Relaxed structures from a DFT study of the aqueous cleavage of the Ta-O bond of TaO(OH)2-OTaO(OH)2 (a cluster model of Ta2O5) by HF2⁻; no further explicit waters

They can include metastable forms and fragments. Learned potentials proposed many of the starting structures.

The reactants' complex (2 F, 5 H, 7 O and 2 Ta atoms, charge -1, singlet), relaxed in B3LYP-D4 in a continuum of water:
16
pbc="F F F"
O -1.494 -1 -2.255
Ta -1.688 -0.977 -0.502
O -2.194 0.78 0.027
O -3.05 -2.223 0.05
O 0.034 -1.4 0.272
Ta 1.855 -0.899 0.668
O 2.924 -2.244 0.259
O 2.031 -0.466 2.536
O 2.411 0.562 -0.428
F 1.116 2.818 -0.567
F -1.122 2.892 -1.018
H -1.843 1.613 -0.4
H -3.523 -2.829 -0.541
H 2.634 -0.907 3.155
H 1.908 1.425 -0.461
H 0.001 2.854 -0.795

The products' complex (2 F, 5 H, 7 O and 2 Ta atoms, charge -1, singlet), relaxed in B3LYP-D4 in a continuum of water:
16
pbc="F F F"
O -0.165 -1.253 -1.989
Ta -1.791 -0.577 -1.177
O -3.222 -0.904 -2.16
O -1.638 1.318 -0.962
O -2.044 -1.413 0.534
Ta 1.431 0.34 1.42
O -0.015 -0.474 2.051
O 1.922 -0.466 -0.279
O 0.506 1.87 0.52
F 2.123 1.699 2.679
F 2.881 -0.732 2.225
H -0.087 -1.7 -2.846
H -0.85 1.606 -0.411
H 1.256 -0.748 -0.943
H -1.337 -1.16 1.19
H 1.03 2.596 0.147

An intermediate (2 F, 5 H, 7 O and 2 Ta atoms, charge -1, singlet), relaxed in B3LYP-D4 in a continuum of water:
16
pbc="F F F"
O 2.098 -1.088 2.267
Ta 0.417 -0.232 1.85
O -0.799 -1.454 1.419
O -0.189 0.834 3.342
O 0.607 0.841 0.32
Ta 0.118 1.119 -1.62
O 1.114 2.543 -1.982
O 1.387 -0.279 -2.204
O -1.263 -0.846 -1.23
F -1.534 1.991 -0.945
F -0.874 0.975 -3.324
H 2.258 -2.041 2.192
H -1.054 0.738 3.77
H 1.127 -1.211 -2.15
H -2.208 -0.728 -1.411
H -1.204 -1.16 -0.293

An intermediate (2 F, 5 H, 7 O and 2 Ta atoms, charge -1, singlet), relaxed in B3LYP-D4 in a continuum of water:
16
pbc="F F F"
O 2.923 -2.306 -0.282
Ta 2.023 -0.82 0.065
O 2.898 0.698 -0.751
O 1.981 -0.617 1.967
O 0.24 -0.984 -0.585
Ta -1.647 -0.507 -0.843
O -2.641 -1.574 0.144
O -2.869 0.836 -1.567
O -1.193 1.016 0.578
F -1.615 -1.454 -2.551
F 0.005 0.844 2.626
H 3.71 0.641 -1.278
H 1.241 -0.021 2.314
H -2.554 1.619 -2.045
H -1.864 1.706 0.689
H -0.638 0.922 1.519
